First-principles data

Formula	Space group	Case	Theory	Remark	Result
marcasite-type RuSb2	Pnnm	Co substituting for Ru, 1 in 8	rSCAN	-	total spin moment per cell 1 μB; largest local magnetic moment (spin contribution) 0.963 μB
rock-salt sodium fluoride	-	S$_{\mathrm{F}}$ center, 1-in-16 replacement	GGA-PBEsol	-	total spin moment per cell 0.999 μB; largest local magnetic moment (spin contribution) 0.489 μB
TaNbO$_5$	Pm, #6	Mo$_{\mathrm{Nb}}$ center, 1-in-4 replacement	optB88-vdW	doubtful: the moment doesn't fit the electron count, so bands are partly filled on this k-mesh	total spin moment per cell 0.778 μB; largest local magnetic moment (spin contribution) 0.550 μB
CrSiTe$_3$ (chromium silicon telluride)	-	Ag$_{\mathrm{Cr}}$ center in a sheet, 1-in-6 replacement	r²SCAN	doubtful: the moment doesn't fit the electron count, so bands are partly filled on this k-mesh	total spin moment per cell 14.5 μB; largest local magnetic moment (spin contribution) 3.334 μB
MoWS$_3$Se	P3m1, #156	Bi$_{\mathrm{Se}}$ center (next to 3 Mo), 1-in-6 replacement	vdW-DF-cx	doubtful	total spin moment per cell 0.230 μB; largest local magnetic moment (spin contribution) 0.050 μB
Ga$_5$AlN$_5$P	R3, #146	v$_{\mathrm{N}}$ (q = 0) center (site 3 of 3), calculated in a cell of 24 atoms	LDA	doubtful	total spin moment per cell 0.000 μB; largest local magnetic moment (spin contribution) 0.000 μB
CdIn$_2$Se$_4$ (cadmium indium selenide)	P-42m, #111	v$_{\mathrm{In}}$ (q = 0) center, calculated in a cell of 28 atoms	GGA-PBE	-	total spin moment per cell 0.926 μB; largest local magnetic moment (spin contribution) 0.077 μB
Sr$_2$H$_2$ClBr	P4mm, #99	S$_{\mathrm{Cl}}$ center, 1-in-4 replacement	GGA-PBEsol	-	total spin moment per cell 0.926 μB; largest local magnetic moment (spin contribution) 0.280 μB
La$_3$YO$_6$	P3m1, #156	N$_{\mathrm{O}}$ center (site 3 of 6), 1-in-18 replacement	LDA	-	total spin moment per cell 1 μB
ordered Ge$_{0.5}$Si$_{2.5}$N$_4$	I-4, #82	v$_{\mathrm{Si}}$ (q = 0) center (site 2 of 2), calculated in a cell of 28 atoms	PBE+D3	-	total spin moment per cell 4 μB; largest local magnetic moment (spin contribution) 0.702 μB
PdNi	R-3m, #166	Al$_{\mathrm{Ni}}$ center, 6.25% Al doping	LDA	doubtful	total spin moment per cell 14.04 μB
tetragonal silver gallium sulfide	-	v$_{\mathrm{Ga}}$ (q = 0) center, calculated in a cell of 32 atoms	GGA-PBE	doubtful	total spin moment per cell 0.286 μB; largest local magnetic moment (spin contribution) 0.026 μB
ordered HfS$_{1.5}$Se$_{0.5}$	P3m1, #156	P$_{\mathrm{S}}$ center (site 3 of 3), 1-in-12 replacement	vdW-DF-cx	doubtful	total spin moment per cell 0.185 μB; largest local magnetic moment (spin contribution) 0.044 μB
BiSbSe$_2$Te	-	P$_{\mathrm{Te}}$ center in a sheet, 1-in-7 replacement	GGA-PBEsol	doubtful	total spin moment per cell 0.388 μB; largest local magnetic moment (spin contribution) 0.026 μB
spinel CdIn2O4	Fd-3m	neutral Cd vacancy, 28-atom cell	GGA-PBEsol	-	total spin moment per cell 1.999 μB; largest local magnetic moment (spin contribution) 0.376 μB
B$_3$Al$_2$P$_5$	Cm, #8	Zn$_{\mathrm{Al}}$ center (site 1 of 2), 1-in-6 replacement	GGA-PBE	doubtful	total spin moment per cell 0.192 μB; largest local magnetic moment (spin contribution) 0.020 μB
gray selenium (Se)	-	Br$_{\mathrm{Se}}$ center, 1-in-27 replacement	GGA-PBEsol	doubtful	total spin moment per cell 0.169 μB; largest local magnetic moment (spin contribution) 0.028 μB
alpha-sodium aluminate	-	Na$_{\mathrm{Al}}$ (q = 0) center, biaxial ε$_∥$ = +1.2%, (0001) plane in the ordered lattice's basis, cell size 28 atoms	GGA-PBE	-	total spin moment per cell 2 μB; largest local magnetic moment (spin contribution) 0.141 μB
In5GaPAs5	P3m1	neutral As vacancy (site 3 of 5), 36-atom cell	GGA-PBEsol	doubtful: the moment doesn't fit the electron count, so bands are partly filled on this k-mesh	total spin moment per cell 0.625 μB; largest local magnetic moment (spin contribution) 0.056 μB
YSi$_2$NbO$_8$	I-4, #82	In$_{\mathrm{Si}}$ center (site 2 of 2), 1-in-4 replacement	GGA-PBEsol	-	total spin moment per cell 1 μB; largest local magnetic moment (spin contribution) 0.221 μB
LiSrSbS3	P21/c	Co substituting for Li, 1 in 4	GGA-PBE	-	total spin moment per cell 2 μB; largest local magnetic moment (spin contribution) 1.711 μB
Pb$_3$Ti$_2$SnO$_9$	P4mm, #99	v$_{\mathrm{Ti}}$ (q = 0) center (site 2 of 2), calculated in a cell of 30 atoms	r²SCAN	doubtful: the moment doesn't fit the electron count, so bands are partly filled on this k-mesh	total spin moment per cell 1.258 μB; largest local magnetic moment (spin contribution) 0.738 μB
In$_2$Ga$_2$SSe$_3$	P3m1, #156	Zn$_{\mathrm{In}}$ center (next to 1 Ga and 3 Se), 1-in-8 replacement	GGA-PBE	doubtful	total spin moment per cell 0.000 μB; largest local magnetic moment (spin contribution) 0.000 μB
ordered Ga$_{0.5}$Al$_{0.5}$N	P3m1, #156	v$_{\mathrm{Ga}}$ (q = 0) center, calculated in a cell of 36 atoms	r²SCAN	doubtful	total spin moment per cell 3 μB
Cu2CoSnS4	I-42m	Sb substituting for Co, 1 in 4	WC	doubtful: the moment doesn't fit the electron count, so bands are partly filled on this k-mesh	total spin moment per cell 2.737 μB; largest local magnetic moment (spin contribution) 2.064 μB
α-germanium nitride	-	v$_{\mathrm{N}}$ (q = 0) center (site 2 of 4), calculated in a cell of 28 atoms	LDA	doubtful	total spin moment per cell 0.378 μB; largest local magnetic moment (spin contribution) 0.067 μB
BaSrTi$_2$O$_6$ (BST50)	P4mm, #99	Li$_{\mathrm{i}}$ (q = 0) center, calculated in a cell of 30 atoms	GGA-PBE	doubtful	total spin moment per cell 0.250 μB; largest local magnetic moment (spin contribution) 0.042 μB
TiSiC2	P3m1	Al substituting for Si (site 1 of 2), 1 in 8	LAK	doubtful: the moment doesn't fit the electron count, so bands are partly filled on this k-mesh	total spin moment per cell 0.718 μB; largest local magnetic moment (spin contribution) 0.069 μB
Sc$_2$TaNbO$_8$	P2, #3	v$_{\mathrm{Sc}}$ (q = 0) center (site 2 of 2), calculated in a cell of 24 atoms	GGA-PBE	-	total spin moment per cell 3 μB; largest local magnetic moment (spin contribution) 0.811 μB
ordered MgS$_{0.875}$Se$_{0.125}$	P3m1, #156	v$_{\mathrm{Mg}}$ (q = 0) center (site 4 of 8), calculated in a cell of 48 atoms	AM05	-	total spin moment per cell 1.999 μB; largest local magnetic moment (spin contribution) 0.441 μB
Al5PAs4	I-4m2	Pb substituting for Al (site 3 of 3), 1 in 25	optB88-vdW	doubtful: the moment doesn't fit the electron count, so bands are partly filled on this k-mesh	total spin moment per cell 0.758 μB; largest local magnetic moment (spin contribution) 0.097 μB
Ga4 S1 Se2 Te1	P3m1, trigonal	Sb_S, sublattice concentration 1/4	r²SCAN+D3(BJ)-ATM	doubtful: the moment doesn't fit the electron count, so bands are partly filled on this k-mesh	total spin moment per cell 0.556 μB; largest local magnetic moment (spin contribution) 0.057 μB